compound	space group	case	functional	remark	result
GaSb (gallium antimonide)	F-43m, No. 216	full 60° dislocation, Burgers vector 1/2⟨110⟩, line along ⟨110⟩, glide plane (111), core structure: Ga core: glide set, with a 5/7 ring and a single period; Sb core: glide set, with a 5/7 ring and its core atoms paired along the line, dipole array with cores 21 Å apart	DFT (r2SCAN)	not checked against measurements	smallest bond angle (at the Sb core) 73 degrees; largest bond angle (at the Sb core) 156 degrees; lowest change in an atom's Voronoi volume from the bulk (at the Sb core) -7.0 %; highest change in an atom's Voronoi volume from the bulk (at the Sb core) 15.1 %
SiC (silicon carbide)	F-43m, No. 216	Shockley partial with its Burgers vector at 30° to the dislocation line, Burgers vector 1/6⟨112⟩, line along ⟨110⟩, glide plane (111), core structure: shuffle set, without the glide set's core column, dipole array with cores 14 Å apart	DFT (r2SCAN)	not checked against measurements; the cell has little or no gap, so it may not be converged	smallest bond angle (at the C core) 99 degrees; largest bond angle (at the C core) 121 degrees
ZnSe (zinc selenide)	F-43m, No. 216	vacancy-type Frank partial dislocation, Burgers vector 1/3⟨111⟩, line along ⟨110⟩, fault plane (111), lowest core structure found, dipole array with cores 17 Å apart	DFT (r2SCAN)	not checked against measurements	smallest bond angle (at the Se core) 85 degrees; largest bond angle (at the Se core) 143 degrees; lowest change in an atom's Voronoi volume from the bulk (at the Se core) -10.7 %; highest change in an atom's Voronoi volume from the bulk (at the Se core) 20.4 %
BP (boron phosphide)	F-43m, No. 216	interstitial Frank partial, Burgers vector 1/3⟨111⟩, line along ⟨110⟩, fault plane (111), core structure: 5/7 ring, with every atom fourfold, dipole array with cores 16 Å apart	DFT (r2SCAN)	not checked against measurements; the cell has little or no gap, so it may not be converged	smallest bond angle (at the B core) 87 degrees; largest bond angle (at the B core) 133 degrees
CdTe (cadmium telluride)	F-43m, No. 216	Shockley partial with its Burgers vector at 90° to the dislocation line, Burgers vector 1/6⟨112⟩, line along ⟨110⟩, glide plane (111), core structure: glide set, unreconstructed, dipole array with cores 22 Å apart	DFT (r2SCAN)	not checked against measurements; the cell has little or no gap, so it may not be converged	smallest bond angle (at the Cd core) 89 degrees; largest bond angle (at the Cd core) 122 degrees